Simulation summary

Within r2SCAN+rVV10, parallel-stacked bilayer GaSe halfway between the AbbA BccB and AbbA CaaC stackings (strain: +4% biaxial, stacking order: bottom → top, anions: uppercase) (remark: not checked against measurements) is found to have a relative energy with respect to AbbA BccB stacking of 17.70 meV per unit cell and a distance from the top atomic plane of the lower layer to the bottom atomic plane of the upper layer of 3.357 angstrom. Within r2SCAN with semicore states, an O atom (bonded to 2 Ga and 1 Zn at 1.81 to 2.07 Å) in amorphous InGaZnO_x (In/Ga/Zn molar ratio 1/4/1) (quenched structure 5, no defects) (remark: such values missed their lab check; a learned potential made the glass) is found to have a ¹⁷O quadrupole coupling constant (C_Q) of -4.74 MHz. Within PBEsol ΔSCF on r2SCAN+rVV10 geometries, a surface Co atom (bonded to 9 Co, and to O of the adsorbate; 0.1 Å above the adsorbate-free surface's top heavy atom; one of 2 alike) beside the adsorbed product of the step OH* → O* + H* (earlier: OH is adsorbed alone) on bare Co(0001) slab (1.19 nm⁻² coverage) (remark: its calibration, in a metal, may not carry over; the product may have lower forms; about the mean of a spin-split line) is found to have a Co 2p3/2 binding energy (referenced to the Fermi level, calibrated to one measured line) of 778.36 eV. Within r2SCAN+rVV10, the band of the antisymmetric Si-O stretch of O bonded to two Si (mixed with the O-C stretch of CH3 bonded to O; one mode per cell) at the reacting site after the step O-H* + Si(nPr)(OMe)3 → O-Si(OMe)3* + C3H8 on amorphous SiO2 with 4.1 OH per nm² (1.5 nm² cell) (remark: not checked against measurements; one small patch, and a learned potential made the glass; the product may have lower forms) is found to have an IR intensity per cell with the field normal to the surface of 120 km/mol. the reaction Ni(acac)* → Ni(CH3C(O)CHC(CH2)O)* + H* on Si-terminated NiSi2(111) (acac: acetylacetonate) was studied in optB88-vdW//rev-vdW-DF2 (remark: the same calculation in rev-vdW-DF2 missed its lab check; the barrier may be too low, as DFT didn't follow the whole path), where its activation barrier relative to the adsorbed reactant equals 0.82 eV. Within HSE06+rVV10 on r2SCAN+rVV10 geometries, single Ga atom on freestanding 1T-HfS2 monolayer with two S vacancies at nearest sites on opposite faces (remark: the same calculation in r2SCAN+rVV10 missed its lab check) is found to have an energy at the most stable site relative to an adatom on the pristine sheet of -0.29 eV. the reaction SiHCl3* → SiCl3* + H* on Si-terminated C54-TiSi2(111) precovered with 8.8 Br per nm² (1.36 nm² cell) was studied in harmonic transition-state theory on optB88-vdW//rev-vdW-DF2 (remark: the same calculation in rev-vdW-DF2 missed its lab check on clean surfaces' barriers; the surface itself rearranges; the layer has a lower arrangement that the search missed; the search may have missed a lower arrangement of the layer; may include a further rebuilding of the surface; the layer is metastable; may be too fast, as any rise to the separated fragments isn't counted), where its log10 k_fwd (s⁻¹) at 200 °C equals -3.9, its log10 k_fwd (s⁻¹) at 300 °C equals -0.9 and its log10 k_fwd (s⁻¹) at 400 °C equals 1.2. Within DD-PBE0 on HSE06 geometries, a pair made of Sn on a lattice site and Au on a lattice site in diamond cubic silicon (charge 0, spin 1/2, about Cs symmetry, nucleus: Si with 4 Si at 2.32 to 2.36 Å, 4.7 Å from the atom with the most spin, mean of 2 alike) is found to have an integrated spin magnetization in the atom's Voronoi volume of 0.018 electrons. Si-Cl bond breaking on halogen-etched silicon with H2O as the attacking species (Si(SiH3)3-Cl cluster, aq.) (no-adduct direct mechanism, +1 explicit H2O, neat water) was studied in PBE0-D3(BJ)/SMD//B3LYP-D4 (remark: this method missed its lab check; rough, as its top isn't a saddle; a lower path may exist), where its effective activation Gibbs energy at 25 °C (maximum rise above the lowest preceding minimum, reactants included) equals 88.4 kJ/mol and its log10 of the per-bond transition state theory rate in s⁻¹ at 25 °C in pure H2O equals -2.7. The band of the symmetric Si-B stretch of BH2 bonded to two Si (one mode per cell) at the reacting site after the step B2H6(g) → BH3* + BH3(g) (at the two atoms of one dimer (bare Si and bare Si)) on otherwise H-terminated Si0.25Ge0.75(001)-(2×1) (2.5 nm² surface cell) was studied in DFT-PBEsol (remark: not checked against measurements; the product may have lower forms; rough, from few k-points), where its per-cell infrared absorption intensity summed over x and y in the surface plane equals 0.4 km/mol. Within ωB97M-V//ωB97X-D3(BJ), gaseous ScCp2Br (name: bromobis(cyclopentadienyl)scandium) is found to have an E(cation//cation) − E(cation//neutral) of -0.19 eV and an anion relaxation energy (E_relaxed − E_neutral geometry) of -0.19 eV. gaseous Re(SiCl3)Cl4 was studied in r2SCAN-D4//ωB97X-D3(BJ) (remark: the singlet is spin-contaminated, so the true gap may be twice this; strong spin-orbit coupling is left out), where its spin-state splitting (singlet minus triplet) equals 31.8 kJ/mol. the product complex of the gas-phase ligand exchange Al(CH3CH(CH3)O)(CH3)2 + SiCl(CH3)3 → Al(CH3)2Cl + Si(CH3)3(OCH(CH3)2) (multiplicity = 1) was studied in ωB97X-D3(BJ), where its relative entropy at 298 K and 1 bar (vs. separated reactants) equals -217.0 J/(mol K) and its sum of Hirshfeld charges on the atoms of the first reactant equals 0.02 e. Within r2SCAN+rVV10, a Cl atom (bonded to Mo; one of 2 alike) of intact adsorbed MoO2Cl2 on AlN(0001) with 0.75 ML OH and 0.25 ML H2O together capping every top Al atom (1.00 nm⁻² coverage) (remark: the slab has an unscreened polarization field; the surface is metastable, as it has a lower form) is found to have a chlorine–molybdenum bond length of 2.29 angstrom and a vertical distance above the highest heavy atom of the adsorbate-free surface of 4.4 angstrom. An ordered monolayer of the silanetriol C4H12O3Si (O-H* + R-Si(OH)3 → O-Si(OH)2R* + H2O, R = butyl) on 4H-polytype SiC(0001) with every topmost Si atom bearing one OH (molecular coverage 4.07 nm⁻², 1 per periodic cell) was studied in rev-vdW-DF2 (remark: on the hexagonally stacked one of this polytype's two terraces; the silanes aren't cross-linked), where its tail gauche bond count equals 0 per cell, its average number of bonds formed with the substrate equals 1 per molecule and its Si–O adsorption bond length (Si of the molecule, O of the surface) equals 1.66 angstrom. Within HISS, Cl_i defect in amorphous In-Ga-Zn oxide, cation ratio In:Ga:Zn = 2:2:1 (at a site where it rests at charge -1 as a chloride ion, with Cl bonded to In at 2.54 Å, Fermi level at the conduction band minimum, against ½Cl2) (remark: a learned potential made the glass; not checked against measurements; one site in one model; includes a lasting rearrangement of the glass) is found to have a ΔEf (charge -1) of -1.87 eV.